Task: estimate the GGA-PBEsol result for Zr2HfGeO8 in I-4, #82.
Answer: a-axis lattice constant 4.988 Å and unit-cell parameter c 10.41 Å

Task: estimate the HSE06@PBE result for an ultrathin sheet of indium aluminum gallium selenide (In3AlGa2Se6) (remark: doubtful).
Answer: ionisation energy 6.5 eV

Task: estimate the GGA-PBEsol result for Pb4TeSe3 in Pm-3m.
Answer: enthalpy of mixing ΔH_mix from the Fm-3m end members PbTe and PbSe 27.67 meV atom⁻¹

Task: estimate the GGA-PBE result for a (100) slab of intermetallic Ta2NbAl9 in C2/m, #12 (film 20.4 angstroms in thickness) (remark: doubtful: it includes the strain energy of another functional's geometry).
Answer: surface energy γ 1.7 J/m^2

Task: estimate the SevenNet-l3i5 (machine-learned potential) result for a neutral missing Ga atom in indium gallium oxide (InGaO3) in R3c, #161 (40-atom supercell, elemental reference states).
Answer: E_form 8.3 eV

Q: What does GGA-PBEsol give for Nb-site W in intermetallic Ta2NbIr in Fm-3m, #225 (sublattice concentration 1/8)?
A: The DOS within ~0.4 eV of EF is 0.551 states/eV per atom.

Task: estimate the GGA-PBE result for the (11-20) surface of ZnFeTe2 in P-3m1 (6.3 Å film) (remark: doubtful).
Answer: DOS within ~0.2 eV of EF 0.834 states/eV per atom

Q: What does GGA-PBEsol give for a neutral missing Al atom in intermetallic Cu6AlSn in Pmm2, #25 (supercell of 32 atoms)?
A: The avg. 1NN radial relaxation around the defect (+ outward, − inward) is -0.012 Å and the maximum host-atom displacement Δr_max is 0.028 Å.